Computed values

HfZrO4 (Pc), Ti on Hf's site next to Y on Zr's site, polar orthorhombic phase, Hf and Zr in alternate (001) planes, charge -1 by DFT-r2SCAN (remark: such values missed their lab check) -> initial-state O 1s binding-energy shift from the perfect crystal (one atom 0.9 Å from the defect's centre) -0.11 eV, initial-state O 1s binding-energy shift from the perfect crystal (one atom 2.1 Å from the defect's centre) 0.20 eV, initial-state O 1s binding-energy shift from the perfect crystal (one atom 2.2 Å from the defect's centre) -0.35 eV, initial-state O 1s binding-energy shift from the perfect crystal (one atom 2.6 Å from the defect's centre) -0.20 eV, initial-state O 1s binding-energy shift from the perfect crystal (one atom 2.7 Å from the defect's centre) -0.04 eV, initial-state O 1s binding-energy shift from the perfect crystal (one atom 2.8 Å from the defect's centre) -0.27 eV
m-hafnia, pair made of F substituting for O and Sr substituting for Hf (F_O–Sr_Hf), -1 charge state, on the oxygen site with 3 hafnium neighbors between 2.04 and 2.14 Å by DFT-r2SCAN (remark: such values missed their lab check) -> initial-state O 1s binding-energy shift from the perfect crystal (mean over 2 atoms 3.3 Å from the defect's centre) -0.12 eV, initial-state O 1s binding-energy shift from the perfect crystal (one atom 3.5 Å from the defect's centre, the lower in value of 2 sorts there) -0.50 eV, initial-state O 1s binding-energy shift from the perfect crystal (one atom 3.5 Å from the defect's centre, the higher in value of 2 sorts there) -0.18 eV, initial-state O 1s binding-energy shift from the perfect crystal (mean over 2 atoms 3.6 Å from the defect's centre) -0.08 eV, initial-state O 1s binding-energy shift from the perfect crystal (one atom 4.6 Å from the defect's centre) -0.50 eV
β-Ga2O3 (C2/m), In on Ga's site next to Zr on Ga's site, charge +1, on the Ga site with 6 O at 1.94 to 2.07 Å by DFT-r2SCAN (remark: such values missed their lab check) -> initial-state O 1s binding-energy shift from the perfect crystal (mean over 2 atoms 1.4 Å from the defect's centre) 0.37 eV, initial-state O 1s binding-energy shift from the perfect crystal (one atom 2.5 Å from the defect's centre, the lower in value of 2 sorts there) 0.31 eV, initial-state O 1s binding-energy shift from the perfect crystal (one atom 2.5 Å from the defect's centre, the higher in value of 2 sorts there) 0.70 eV, initial-state O 1s binding-energy shift from the perfect crystal (mean over 2 atoms 2.6 Å from the defect's centre) 0.36 eV, initial-state O 1s binding-energy shift from the perfect crystal (one atom 3.3 Å from the defect's centre, the lower in value of 2 sorts there) 0.60 eV, initial-state O 1s binding-energy shift from the perfect crystal (one atom 3.3 Å from the defect's centre, the higher in value of 2 sorts there) 0.66 eV
monoclinic zirconium dioxide, Ag substituting for Zr (Ag_Zr), charge state +1 by DFT-r2SCAN (remark: such values missed their lab check; metastable, as the same atoms form a lower defect; the ground state's spin is unsure) -> initial-state O 1s binding-energy shift from the perfect crystal (one atom 3.5 Å from the defect's centre) 0.19 eV, initial-state O 1s binding-energy shift from the perfect crystal (one atom 3.7 Å from the defect's centre) 0.21 eV, initial-state O 1s binding-energy shift from the perfect crystal (one atom 4.3 Å from the defect's centre) 0.41 eV